Simulation summary

r2SCAN with semicore states predicts that an O atom (bonded to 1 In, 1 Ga and 1 Zn at 1.83 to 2.14 Å) in InGaZnO4 (amorphous, quench rate = 3 K/ps) (pristine structure from quench run 6) (remark: such values missed their lab check; a learned potential made the glass) has a ¹⁷O quadrupole coupling C_Q (eQV_zz/h) of 4.10 MHz.
DFT-r2SCAN predicts that an O atom (bonded to 3 Ga; 3.27 Å from the defect) at interstitial H (charge -1; as H on metal; nearest metals Zn at 1.7 Å, Ga at 1.7 Å, Ga at 2.6 Å, Ga at 2.6 Å and Ga at 3.3 Å) in amorphous Ga-Zn oxide (Ga:Zn = 5:1) (remark: such values missed their lab check; a learned potential made the glass; usually not the lowest form at this charge) has a ¹⁷O quadrupole coupling C_Q (eQV_zz/h) of 5.66 MHz and an electric-field-gradient (EFG) asymmetry η of 0.17.
LAK on r2SCAN geometries gives an O atom (bonded to 1 In and 3 Zn; 3.88 Å from the defect) at interstitial H (charge -1; as a hydroxyl; nearest metals In at 2.5 Å, In at 2.5 Å, Zn at 2.5 Å, In at 2.6 Å and In at 2.7 Å) in non-crystalline In–Ga–Zn oxide with [In]:[Ga]:[Zn] = 5:1:3 (remark: such values missed their lab check; a learned potential made the glass; it may ionize in a larger cell; metals trap two of the electrons, and in HSE06 such forms are almost never as stable as charge +1; includes a lasting rearrangement of the glass) a ¹⁷O quadrupole coupling C_Q (eQV_zz/h) of 3.87 MHz.
LAK on r2SCAN geometries gives an O atom (bonded to 2 Ga and 1 Zn at 1.86 to 1.96 Å) in gallium zinc oxide (amorphous, 1 Ga per 1 Zn) (pristine structure from quench run 5) (remark: such values missed their lab check; a learned potential made the glass; the sign means little, as η is near 1) a ¹⁷O quadrupole coupling C_Q (eQV_zz/h) of 3.05 MHz.
LAK on r2SCAN geometries predicts that an O atom (bonded to 3 In and 1 Ga; 3.70 Å from the defect) at an O vacancy (charge 0; the missing O was bonded to 3 In and 1 Ga; nearest metals In at 1.6 Å, In at 2.0 Å, Ga at 2.4 Å, In at 2.4 Å and In at 3.7 Å) in indium gallium oxide (amorphous, 1 In per 1 Ga) (remark: such values missed their lab check; a learned potential made the glass; the sign means little, as η is near 1) has a ¹⁷O quadrupole coupling C_Q (eQV_zz/h) of 2.07 MHz.
HSE06 on r2SCAN geometries predicts that an O atom (bonded to 2 In and 1 Zn; 3.20 Å from the defect) at interstitial H (charge +1; as a hydroxyl; nearest metals In at 2.7 Å, Zn at 2.7 Å, Zn at 2.8 Å, In at 2.8 Å and In at 2.9 Å) in non-crystalline In–Ga–Zn oxide with [In]:[Ga]:[Zn] = 4:1:1 (remark: such values missed their lab check; a learned potential made the glass) has a ¹⁷O quadrupole coupling C_Q (eQV_zz/h) of 4.52 MHz.
LAK on r2SCAN geometries gives an O atom (of a hydroxyl; neighbours In at 2.12 Å (which has 6 O), In at 2.24 Å (4 O), In at 2.50 Å (6 O); H at 1.003 Å; 1.0 Å from the defect) at interstitial H (charge -1; as a hydroxyl; nearest metals Zn at 2.4 Å, In at 2.6 Å, In at 2.9 Å, In at 3.0 Å and In at 3.0 Å) in indium zinc oxide (amorphous, 5 In per 1 Zn) (remark: such values missed their lab check; a learned potential made the glass; the structure isn't a minimum in HSE06; it may ionize in a larger cell; metals trap two of the electrons, and in HSE06 such forms are almost never as stable as charge +1; includes a lasting rearrangement of the glass) a ¹⁷O quadrupole coupling C_Q (eQV_zz/h) of -4.92 MHz and an electric-field-gradient (EFG) asymmetry η of 0.43.
LAK on r2SCAN geometries predicts that an O atom (bonded to 1 In and 2 Ga; 2.33 Å from the defect) at an O vacancy (charge +2; the missing O was bonded to 1 In and 2 Ga; nearest metals Ga at 2.0 Å, Ga at 2.1 Å, In at 2.2 Å, Ga at 3.3 Å and Ga at 3.5 Å) in indium gallium oxide (amorphous, 1 In per 2 Ga) (remark: such values missed their lab check; a learned potential made the glass) has a ¹⁷O quadrupole coupling C_Q (eQV_zz/h) of 5.65 MHz.
r2SCAN with semicore states predicts that an O atom (bonded to 3 Ga at 1.84 to 2.05 Å) in indium gallium oxide (amorphous, 1 In per 5 Ga) (pristine structure from quench run 3) (remark: such values missed their lab check; a learned potential made the glass) has a ¹⁷O quadrupole coupling C_Q (eQV_zz/h) of 4.73 MHz.
r2SCAN with semicore states gives an O atom (bonded to 2 Ga and 1 Zn at 1.81 to 2.04 Å) in gallium zinc oxide (amorphous, 2 Ga per 1 Zn) (pristine structure from quench run 8) (remark: such values missed their lab check; a learned potential made the glass) a ¹⁷O quadrupole coupling C_Q (eQV_zz/h) of 5.18 MHz.
r2SCAN with semicore states predicts that an O atom (bonded to 2 In and 2 Zn at 2.03 to 2.12 Å) in non-crystalline In–Ga–Zn oxide with [In]:[Ga]:[Zn] = 1:3:6 (pristine structure from quench run 6) (remark: such values missed their lab check; a learned potential made the glass) has a ¹⁷O quadrupole coupling C_Q (eQV_zz/h) of 2.64 MHz.
LAK on r2SCAN geometries predicts that an O atom (bonded to 4 Zn; 2.79 Å from the defect) at an O vacancy holding one H (charge +1; as H on metal; the missing O was bonded to 2 In and 2 Zn; nearest metals In at 1.8 Å, In at 2.1 Å, Zn at 2.4 Å, Zn at 2.7 Å and Zn at 2.9 Å) in amorphous In-Ga-Zn oxide (In:Ga:Zn = 5:1:6) (remark: such values missed their lab check; a learned potential made the glass; includes a lasting rearrangement of the glass) has a ¹⁷O quadrupole coupling C_Q (eQV_zz/h) of 1.77 MHz.
HSE06 on r2SCAN geometries predicts that an O atom (bonded to 3 In; 3.26 Å from the defect) at an O vacancy (charge 0; the missing O was bonded to 2 In and 1 Ga; nearest metals In at 1.7 Å, Ga at 1.8 Å, In at 2.6 Å, Zn at 3.7 Å and Ga at 3.8 Å) in amorphous In-Ga-Zn oxide (In:Ga:Zn = 10:1:1) (remark: such values missed their lab check; a learned potential made the glass) has a ¹⁷O quadrupole coupling C_Q (eQV_zz/h) of 5.96 MHz.
LAK on r2SCAN geometries predicts that an O atom (bonded to 1 Ga and 2 Zn at 1.88 to 1.98 Å) in amorphous Ga-Zn oxide (Ga:Zn = 1:5) (defect-free, quenched sample 6) (remark: such values missed their lab check; a learned potential made the glass) has a ¹⁷O quadrupole coupling C_Q (eQV_zz/h) of 3.31 MHz.
DFT-r2SCAN gives an O atom (bonded to 3 Zn; 3.50 Å from the defect) at an O vacancy with one H 2.9 Å away (charge -1; as H on metal; the missing O was bonded to 4 Zn; the metals nearest to the vacant site are Zn at 1.1 Å, Zn at 1.6 Å, Zn at 2.2 Å, Zn at 3.2 Å and Zn at 3.3 Å) in amorphous In-Ga-Zn oxide (In:Ga:Zn = 1:1:4) (remark: such values missed their lab check; a learned potential made the glass; metals trap two of the electrons, and in HSE06 such forms are almost never as stable as charge +1; includes a lasting rearrangement of the glass) a ¹⁷O quadrupole coupling C_Q (eQV_zz/h) of 4.22 MHz and an electric-field-gradient (EFG) asymmetry η of 0.38.
r2SCAN with semicore states predicts that an O atom (bonded to 2 In and 2 Zn at 1.99 to 2.29 Å) in indium zinc oxide (amorphous, 1 In per 3 Zn) (pristine structure from quench run 7) (remark: such values missed their lab check; a learned potential made the glass) has a ¹⁷O quadrupole coupling C_Q (eQV_zz/h) of 2.64 MHz.